1. surface vacancy in fcc Cu(311), bigger slab supercell, 165 atomic sites, without reconstruction: DFT (PBEsol) (remark: not checked against measurements) formation energy with respect to the bulk 0.32 eV
2. SiH on the Co/Si-terminated (100) surface of CoSi: r2SCAN+rVV10//rev-vdW-DF2 (remark: the same calculation in rev-vdW-DF2 missed its lab check; the slab's lower magnetic state isn't used) formation energy relative to SiH4(g) and H2(g) -0.50 eV
3. O-O dimer formed by self-trapped holes (peroxide, defect charge +2) in an amorphous oxide with cation ratio In:Ga:Zn = 3:2:1, on atoms within a few Å of an O site at the top of the valence band, originally bonded to Ga at 2.01 Å, In at 2.12 Å, In at 2.12 Å, Zn at 2.15 Å, Fermi level at the conduction band minimum, against the perfect film: HSE06 (relaxed in HSE06) (remark: a learned potential made the glass; not checked against measurements, and a related check on crystals missed; one site in one model) formation energy at charge +2 3.53 eV
4. interstitial O in amorphous In-Ga oxide (In:Ga = 1:5), at a site where it rests at charge 0 as a peroxide ion, with O bonded to Ga at 1.88 Å, Ga at 1.96 Å, and O bonded to Ga at 1.87 Å, Fermi level at the conduction band minimum, against ½O2: HSE06 hybrid DFT (remark: a learned potential made the glass; not checked against measurements, and a related check on crystals missed; a single hole may be bound too weakly; one site in one model) formation energy at charge -1 0.43 eV
5. CCHCHCHCC adsorbate on the Si termination of TiSi(210) (axis convention b < c < a): r2SCAN+rVV10//rev-vdW-DF2 (remark: the same calculation in rev-vdW-DF2 missed its lab check) formation energy relative to CH4(g) and H2(g) 8.40 eV
6. SiH2I adsorbate on (021)-oriented C49 TiSi2 terminated by its Si plane (lattice constants a < c < b): r2SCAN+rVV10//rev-vdW-DF2 (remark: the same calculation in rev-vdW-DF2 missed its lab check) formation energy taking SiH4(g), HI(g) and H2(g) as reference states -1.86 eV
7. one added water molecule (whole or as two hydroxyls) in amorphous In-Ga oxide (In:Ga = 3:1), at a site beside a void where it rests at charge 0 as two hydroxyls, with O bonded to Ga at 1.97 Å, In at 2.23 Å, In at 2.63 Å, and O bonded to Ga at 1.91 Å, In at 2.28 Å, Fermi level at the conduction band minimum, against water vapour: HSE06 hybrid DFT (remark: a learned potential made the glass; not checked against measurements, and a related check on crystals missed; without dispersion; one site in one model) formation energy at charge 0 -0.89 eV
8. O vacancy near the amorphous Al2O3/amorphous InGa3Zn2O8 interface, mixed Al/Ga coordination (2 Al, 1 Ga), 1.2 Å inside a-Al2O3 from interface 1, EF at the top of the a-InGa3Zn2O8 valence band, μ set by molecular O2: HSE06 hybrid DFT (remark: one site in one model; includes a wider rearrangement of the stack; not converged with the cell's size; not checked against measurements) formation energy of the defect with charge q = +1 2.50 eV